Computed values

| crystal | space group | system | method | remark | result |
|---|---|---|---|---|---|
| rhombohedral In$_8$P$_3$As$_4$Sb | #160 | Vac$_{\mathrm{In}}^{0}$ (site 8 of 8), 48-atom cell | r2SCAN meta-GGA | doubtful: the moment doesn't fit the electron count, so bands are partly filled on this k-mesh | net magnetic moment of the simulation cell (spin only) 1.962 μB; largest local spin magnetic moment μ$_{spin}$ 0.518 μB |
| Ta3Nb2C5 | Immm | neutral Ta vacancy (site 1 of 2), 50-atom cell, from the pure elements | r2SCAN+rVV10 | doubtful: it includes the strain energy of another functional's geometry | defect formation enthalpy ΔH$_f$ 4.10 eV |